(8 -9 1 5)/(4 -3 -1 -15) asymmetric grain boundary (86°) in hcp Ru | LAK + Landauer transport (remark: the same calculation in r2SCAN missed its lab check) | Sharvin-corrected specific resistance: 0.822 fΩ m² | mean probability of electron backscattering into the (8 -9 1 5) grain for incidence from that grain: 54.5 % | mean probability of electron backscattering into the (4 -3 -1 -15) grain for incidence from that grain: 60.4 % | G/A (Landauer): 0.6992 ×10¹⁵ S/m²
Σ57 (445)[1-10] symmetric tilt grain boundary in CsCl-type NiAl | PBEsol + Landauer transport (remark: the same calculation in r2SCAN missed its lab check on pure metals' clean boundaries) | Sharvin-corrected specific resistance: 0.634 fΩ m² | electron reflection coefficient R (mean): 40.6 % | G/A (Landauer): 0.6407 ×10¹⁵ S/m²